Calculated properties

We ran SevenNet-l3i5 (machine-learned potential) on a neutral lanthanum monovacancy (V_La) in lanthanum tantalate (LaTaO4) (C2/c) (24-atom cell, chemical potentials of the pure elements) and found that its formation energy E_f is 12.33 eV.
We ran PBEsol+D3 on a neutral cadmium monovacancy (V_Cd) in CdHg3Se4 (P-42m) ((001) biaxial strain ε = -0.5%, 32-atom cell, relative to the pure elements) (remark: doubtful: it includes the strain energy of another functional's geometry) and found that its formation energy E_f is 2.78 eV.
We ran PBE on a neutral calcium-on-magnesium antisite defect (Ca_Mg) in CaMgH4 (P21/m) (24-atom cell, chemical potentials of the pure elements) and found that its formation energy E_f is -0.92 eV.
We ran PET-OMat-S+D3(BJ) (machine-learned potential) on a neutral antimony-on-aluminum antisite defect (Sb_Al) in Al4Sb3As (P-43m) (32-atom cell, chemical potentials of the pure elements) and found that its formation energy E_f is 1.60 eV.
When a neutral Si interstitial in Sn2GeSi5 (Pm) (32-atom cell, from the pure elements) is calculated with LDA, the formation energy E_f is 2.31 eV.
When a neutral hafnium monovacancy (V_Hf) in Hf3As2S3 (P-62m) (24-atom cell, chemical potentials of the pure elements) is calculated with r2SCAN+SOC (remark: doubtful: it includes the strain energy of another functional's geometry), the formation energy E_f is 5.17 eV.
We ran TPSS on a neutral gallium monovacancy (V_Ga) in Mn2GaAlSn2 (P4mm) (24-atom cell, chemical potentials of the pure elements) (remark: doubtful: it includes the strain energy of another functional's geometry) and found that its formation energy E_f is 1.68 eV.
When a neutral O vacancy (4-fold site) in InAl3O6 (R3) (40-atom cell, from the pure elements) is calculated with PBEsol (remark: doubtful: it includes the strain energy of another functional's geometry), the formation energy E_f is 4.83 eV.
We ran PBE on a neutral tellurium monovacancy (V_Te) (4-fold site) in MgY2Te4 (P-6m2) (28-atom cell, chemical potentials of the pure elements) and found that its formation energy E_f is 3.50 eV.
When a neutral N vacancy (next to 6 Ti) in HfTi4N5 (C2/m) (30-atom cell, from the pure elements) is calculated with PET-OMat-S (machine-learned potential), the formation energy E_f is 2.97 eV.
When a neutral scandium monovacancy (V_Sc) in ScInN2 (P4/mmm) (32-atom cell, chemical potentials of the pure elements) is calculated with LDA (remark: doubtful: it includes the strain energy of another functional's geometry), the formation energy E_f is 9.25 eV.
We ran PBE+D3(BJ) on a neutral Ga vacancy (site 2 of 8) in Ga8TeSe7 (P3m1) (48-atom cell, from the pure elements) and found that its formation energy E_f is 2.48 eV.